HSE06 hybrid DFT gives Cu on Zn's site in MgZn7Se8 (space group F-43m) (an ordered alloy, on the 4b site with 4 Se neighbours at a mean 2.47 Å) a minimum Cu–Se interatomic distance in charge state 0 of 2.41 Å, a displacement of Cu from the lattice site in charge state 0 of 0.02 Å, a minimum Cu–Se interatomic distance in charge state -1 of 2.43 Å and a displacement of Cu from the lattice site in charge state -1 of 0.01 Å.